DFT results

amorphous B-C-N (25 at.% C and 18 at.% N, balance B, 1.877 g/cc)
functional: r2SCAN+rVV10
remark: a learned potential made the glass; this method failed its lab check; its conductivities tend to be low
Allen-Feldman thermal conductivity at 100 K: 0.385 W/(m·K)
Allen-Feldman thermal conductivity at 150 K: 0.657 W/(m·K)
Allen-Feldman thermal conductivity at 200 K: 0.914 W/(m·K)
Allen-Feldman thermal conductivity at 250 K: 1.14 W/(m·K)
Allen-Feldman thermal conductivity at 400 K: 1.59 W/(m·K)
Allen-Feldman thermal conductivity at 500 K: 1.76 W/(m·K)

amorphous aluminum hafnium yttrium oxide (Al0.5Hf0.33Y0.17O1.665)
functional: r2SCAN+rVV10
remark: a learned potential made the glass
ion-clamped dielectric constant: 3.57
ε_static: 14.3